Computed values

## HfTaNb$_4$N$_6$ (space group Pm), $\mathrm{P_{N}}$ (next to 1 Hf, 3 Nb and 2 Ta), site fraction 1/12
r2SCAN results
length of lattice vector a: 3.039 Å
unit-cell edge length b: 5.636 Å
c lattice constant: 8.037 Å
average bond length at the dopant site (6 nearest neighbors): 2.372 Å
relative change in volume per atom: 4.349 %

## GeBi$_2$Te$_4$ (space group R$\bar{3}$m), ultrathin sheet, 1 ML
HSE06 results
conduction band minimum below the vacuum level: 4.2 eV